{"formula": "Ru₄CuPtAl₆", "sg": "C2/m, no. 12", "xc": "LDA", "remark": "doubtful: it includes the strain energy of another functional's geometry", "energy of mixing from Ru2PtAl3 and Ru2CuAl3 in the Cmmm structure [meV/atom]": -17.00}